DFT results

When a surface Zn atom (bonded to 3 O, and to Cl of the adsorbate; 0.1 Å below the adsorbate-free surface's top heavy atom; one of 2 alike) beside intact adsorbed HfCl4 on pristine (10-10)-oriented slab of wurtzite-phase ZnO (coverage 0.75 × 10¹⁴ cm⁻²) is calculated with HSE06 ΔSCF on r2SCAN+rVV10 geometries (remark: its lab check passed, but had no case like this), the Zn 2p3/2 core-level shift with respect to the substrate line is 1.04 eV.